Simulation summary

Q: What does r²SCAN give for SrCa2O3 in P-3m1, #164?
A: The mean electron mass is 0.55 m_e.

Task: estimate the vdW-DF-C09 result for Cs3RbPt2Bi4 in Amm2, #38.
Answer: mean electron mass 0.24 m_e

Task: estimate the GAM result for ordered Ba0.75Ca0.25S in Cmmm, #65 (remark: doubtful).
Answer: mean electron mass 0.50 m_e

Task: estimate the PBEsol result for InCuHfS3 in P21/m (remark: doubtful).
Answer: mean electron mass 0.64 m_e

Q: What does r²SCAN give for LaLuW3O12 in Cc?
A: The mean electron mass is 2.37 m_e.

Task: estimate the HSE06 result for MgHg3O2S2 in C2, #5.
Answer: mean electron mass 0.11 m_e

Q: What does PBEsol give for Ba2SrV2O8 in R-3m, #166?
A: The mean electron mass is 1.86 m_e.

Task: estimate the GLLB-SC result for Sn2PtS2Se4 in Cm, #8.
Answer: mean electron mass 0.38 m_e

Q: What does PBEsol give for CsInBr3 in R-3?
A: The mean electron mass is 0.24 m_e.

Task: estimate the vdW-DF3-opt1 result for a two-dimensional (2D) nanosheet of Mo3S3SeTe2 in Cm, #8 (thickness 1 layer).
Answer: mean electron mass 0.68 m_e

Task: estimate the HSE06 result for LiSbO2 in P4/nmm, #129.
Answer: mean electron mass 0.27 m_e

Task: estimate the r²SCAN result for Ga6Al4As3NP6 in C2, #5.
Answer: mean electron mass 0.39 m_e

Task: estimate the r²SCAN result for LuAlO3 (lutetium orthoaluminate) in Pm-3m, #221.
Answer: mean electron mass 0.46 m_e

Q: What does r2SCAN+D3(BJ) give for a two-dimensional (2D) nanosheet of HgPF6Br in P1, #1 (2-layer)?
A: The mean electron mass is 0.48 m_e.

Q: What does HSE06+D3(BJ) give for a two-dimensional (2D) nanosheet of RaGa2Br6 in R3, #146 (2-layer)?
A: The mean electron mass is 0.90 m_e.

Q: What does HSEsol give for ordered W0.2Mo0.8Se2 in Cm, #8 (remark: doubtful)?
A: The mean electron mass is 0.56 m_e.